{"compound": "bare Co(0001) slab", "system": "surface Co atom (bonded to 9 Co, and to Cl and Ge of the adsorbate; 0.1 Å above the adsorbate-free surface's top heavy atom; one of 2 alike) beside reacted GeCl4 (split into Ge (on Co) and 4 × Cl (on Co)), coverage 1.19 per nm²", "method": "r2SCAN ΔSCF on r2SCAN+rVV10 geometries", "remark": "its lab check passed, but had no case like this; its calibration, in a metal, may not carry over; other products may be lower; about the mean of a spin-split line", "core-level Co 2p3/2 binding energy (from the Fermi level, calibrated to one measured line) [eV]": 778.27}